rhombohedral Bi2Se3 [R-3m], interstitial Al by HSE06 (remark: a further charge may be stable; a lower state may be missing; this method missed its lab check) -> highest stable charge 3 e, lowest stable charge 0.00 e